Calculated properties

We ran r2SCAN+rVV10 with HSE06 band edges on Bi2Te2S on InSe (remark: this method failed a lab check: barrier for holes) and found that its hole barrier from the lower sheet into the upper is -0.770 eV.
We ran r2SCAN+rVV10 with HSE06 band edges on Ca(OH)2 on HfS2 (remark: this method failed a lab check: barrier for holes) and found that its hole barrier from the lower sheet into the upper is -0.693 eV.
When cadmium chloride/SnSb₂Te₄ bilayer is calculated with r2SCAN+rVV10 with HSE06 band edges (remark: this method failed a lab check: barrier for holes), the hole barrier from the lower sheet into the upper is 3.93 eV.
We ran r2SCAN+rVV10 with HSE06 band edges on tungsten diselenide/hafnium nitride iodide bilayer (remark: this method failed a lab check: barrier for holes) and found that its hole barrier from the lower sheet into the upper is 0.00433 eV.